DFT results

cubic Co (Fm-3m, No. 225), close-packed B-type step (triangular microfacet) on the (111) surface, unreconstructed, one layer high, from the vicinal (331) surface with terraces 5.0 Å wide / RPBE on rescaled PBEsol geometries (remark: the same calculation in r2SCAN+rVV10 missed its lab check) / step formation energy per period 375 meV / step formation energy per length 149.1 meV/Å
TiN (Fm-3m), A step (close-packed, with a square microfacet) on the Ti-ended (111) surface, unreconstructed, one layer high, from the vicinal (223) surface with terraces 12.0 Å wide, second lowest-energy edge termination in PBEsol at midway chemical potentials, whose least coordinated atom is Ti with 3 neighbours, with 0.33 more N atoms per period than the crystal and its terraces would have / LDA on rescaled PBEsol geometries (remark: the same calculation in r2SCAN+rVV10 missed its lab check; the unreconstructed terrace may be unstable against steps) / step formation energy per period (chemical potentials midway between the pure elements' limits) -401 meV / step formation energy per length (chemical potentials midway between the pure elements' limits) -135.5 meV/Å / step formation energy per period (Ti-rich, at pure Ti's chemical potential) 325 meV / step formation energy per period (N-rich, at pure N's chemical potential) -1127 meV
cubic W (Im-3m, No. 229), [01-1] step (for a miscut toward (111)) on the (211) surface, unreconstructed, one layer high, from the vicinal (533) surface with terraces 14.6 Å wide / DFT (PBEsol) (remark: the same calculation in r2SCAN+rVV10 missed its lab check; not converged with the slab's thickness or the k-mesh; depends on the convention for the terraces' area, here their perpendicular projection) / step formation energy per period 405 meV / step formation energy per length 90.6 meV/Å